6.25 cat.% Al + 6.25 cat.% Sc co-doped tetragonal ZrO₂ (P42/nmc) with compensating O vacancies on 3.12% of O sites, zero stress, one Zr₂₈Al₂Sc₂O₆₂ special quasirandom structure (SQS) by DFT-r2SCAN (remark: not checked against measurements; the tetragonal cell is distorted, and is tetragonal only on average) -> calculated band gap (counting any defect levels) 4.33 eV
5-layer stack of GaS in AbbA BccB CaaC AbbA BccB stacking, stacking written from the bottom layer up, anion sites capitalized by optB86b-vdW (remark: not checked against measurements) -> calculated band gap 1.72 eV
(Ca + F)-doped rutile TiO₂ (8-f.u. cell, 1 Ti replaced with Ca, 2 O replaced with F), energetically preferred among sampled configurations, mechanically free, P1 structure by DFT (LDA) (remark: not checked against measurements) -> calculated band gap 2.19 eV
Ba-doped rutile TiO₂ with 1 Ba replacing Ti and 1 O vacancy per 12 formula units, energetically preferred among sampled configurations, mechanically free, P1 structure by DD-PBE0 on r²SCAN+rVV10 geometries (remark: not checked against measurements; the rutile cell is probably only metastable; the rutile cell is partly reconstructed; the rutile cell can't hold a distortion that may lower it) -> calculated band gap 3.61 eV